First-principles data

At the DFT (r2SCAN) level, Mg2AgGaS4 in I-42m, no. 121 shows an a-axis length of 5.738 Å, a lattice constant c of 10.74 Å, a ρ of 3.328 g/cm³ and a mean nearest-neighbour distance of 2.360 Å.